{"formula": "MgF2", "sg": "Pa-3", "case": "Cu substitutional on Mg (Cu(Mg)), 25% Cu-doped", "xc": "PBEsol", "calculated largest energy gap near the Fermi level [eV]": 3.793, "calculated highest occupied to lowest unoccupied eigenvalue gap [eV]": 0.378, "measured": "undoped MgF2 (P42/mnm): band gap = 12.0 eV"}
{"formula": "ordered Ge1.5Si1.5N4", "sg": "P-6", "case": "neutral antisite Ge on the Si sublattice (Ge(Si)), pure-element reservoirs, 28-atom supercell", "xc": "LDA", "remark": "doubtful: it includes the strain energy of another functional's geometry", "energy of formation [eV]": 2.50}
{"formula": "cubic CdTe(110) slab", "case": "7.0-Å-thick slab", "xc": "PBE", "surface energy σ [J/m²]": 0.22}
{"formula": "FePdSi4", "sg": "R-3m", "case": "Ag substitutional on Pd (Ag(Pd)), sublattice concentration 1/4", "xc": "revTPSS", "remark": "doubtful: it includes the strain energy of another functional's geometry", "substitutional energy [eV]": 2.01}